Calculated properties

TASK gives Fe5Ga2Si (space group I4/mmm, No. 139) an average DOS within approximately ±0.2 eV of the Fermi level of 0.841 states/eV per atom, an electron spin polarization in an energy window around EF of -64.49 % and a largest local spin magnetic moment μ_spin of 2.693 μ_B.
DFT-HSE06 gives Au2GaPb2 (space group Cmc21, No. 36) an average DOS within approximately ±0.2 eV of the Fermi level of 0.252 states/eV per atom.
vdW-DF2 gives HfRu4Zn2Ge (space group P4/mmm, No. 123) an average DOS within approximately ±0.2 eV of the Fermi level of 1.074 states/eV per atom.
DFT-r2SCAN gives MnNi6Hg (space group P-6m2, No. 187) an average DOS within approximately ±0.2 eV of the Fermi level of 0.745 states/eV per atom, an electron spin polarization in an energy window around EF of -56.50 % and a largest local spin magnetic moment μ_spin of 3.808 μ_B.
optB88-vdW+SOC predicts that CoNi2Pb (space group P4/mmm, No. 123) has an average DOS within approximately ±0.2 eV of the Fermi level of 0.956 states/eV per atom, a largest local spin magnetic moment μ_spin of 0.822 μ_B and a highest atom-resolved orbital moment mL in absolute value of 0.077 μ_B.
optB88-vdW gives manganese metal (space group P63/mmc, No. 194) (pressurized to 15 GPa) an average DOS within approximately ±0.2 eV of the Fermi level of 1.274 states/eV per atom.
DFT (LDA) predicts that IrCu4Al5 (space group C2/m, No. 12) has an average DOS within approximately ±0.2 eV of the Fermi level of 0.277 states/eV per atom.
mBEEF predicts that PdCuGa2 (space group P4/mmm, No. 123) has an average DOS within approximately ±0.2 eV of the Fermi level of 0.280 states/eV per atom and a mean carrier speed at the Fermi energy of 8.966 10⁵ m/s.